First-principles data

When P42/nmc HfO2 containing 3.12 cation% Mg, compensating O vacancies on 1.56% and further uncompensated O vacancies on 1.56% of the O sites (stress-free, one quasi-random Hf31MgO62 cell) is calculated with r2SCAN (remark: not checked against measurements; the tetragonal cell is distorted, and is tetragonal only on average), the shortest edge of the pseudocubic cell is 5.060 Å, the middle edge of the pseudocubic cell is 5.090 Å and the longest edge of the pseudocubic cell is 5.173 Å.
When Ce-doped antipolar orthorhombic Pbca HfO2 with 6.25% of the cation sites occupied by Ce (clamped to the polar phase's (001) plane at +3% biaxial strain, in its own lowest orientation, one quasi-random Hf30Ce2O64 cell) is calculated with PBEsol (remark: not checked against measurements), the shortest edge of the pseudocubic cell is 4.900 Å, the middle edge of the pseudocubic cell is 5.197 Å and the longest edge of the pseudocubic cell is 5.405 Å.
When the nonpolar orthorhombic Pbcn polymorph of Hf0.5Zr0.5O2 (clamped to the polar phase's (011) plane at +2% biaxial strain, in its own lowest orientation, one quasi-random Hf16Zr16O64 cell) is calculated with r2SCAN+rVV10 (remark: not checked against measurements), the shortest edge of the pseudocubic cell is 4.862 Å, the middle edge of the pseudocubic cell is 5.355 Å and the longest edge of the pseudocubic cell is 5.613 Å.
When non-polar orthorhombic (Pbcn) ZrO2 with Se on 3.12% of the anion sites (stress-free, Zr32O62Se2 cell) is calculated with PBEsol (remark: not checked against measurements), the shortest edge of the pseudocubic cell is 5.055 Å, the middle edge of the pseudocubic cell is 5.216 Å and the longest edge of the pseudocubic cell is 5.654 Å.
We ran PBEsol on vacancy-compensated La-doped Pca2₁ ZrO2, La on 12.5% of cation sites and vacancies on 3.12% of O sites (clamped to the polar phase's (001) plane at -2% biaxial strain, in its own lowest orientation, one quasi-random Zr28La4O62 cell) (remark: not checked against measurements; the best-oriented polar phase is strongly distorted) and found that its shortest edge of the pseudocubic cell is 5.025 Å, its middle edge of the pseudocubic cell is 5.152 Å and its longest edge of the pseudocubic cell is 5.314 Å.
We ran LDA on Mg-W co-doped Pbcn HfO2 (3.12 cat.% Mg, 3.12 cat.% W) (stress-free, one quasi-random Hf30MgWO64 cell) (remark: not checked against measurements) and found that its shortest edge of the pseudocubic cell is 4.868 Å, its middle edge of the pseudocubic cell is 5.141 Å and its longest edge of the pseudocubic cell is 5.641 Å.
We ran r2SCAN on antipolar orthorhombic (Pbca) HfO2 with N on 3.12% of the anion sites and compensating vacancies on 1.56% of the O sites (clamped to the polar phase's (001) plane at 0% biaxial strain, in its own lowest orientation, Hf32O61N2 cell) (remark: not checked against measurements) and found that its shortest edge of the pseudocubic cell is 5.032 Å, its middle edge of the pseudocubic cell is 5.070 Å and its longest edge of the pseudocubic cell is 5.242 Å.
When antipolar orthorhombic (Pbca) HfO2 doped with 6.25 cat.% La, charge-compensated by oxygen vacancies on 1.56% of the O sites (clamped to the polar phase's (111) plane at +2% biaxial strain, in its own lowest orientation, one quasi-random Hf30La2O63 cell) is calculated with PBEsol (remark: not checked against measurements), the shortest edge of the pseudocubic cell is 5.091 Å, the middle edge of the pseudocubic cell is 5.109 Å and the longest edge of the pseudocubic cell is 5.282 Å.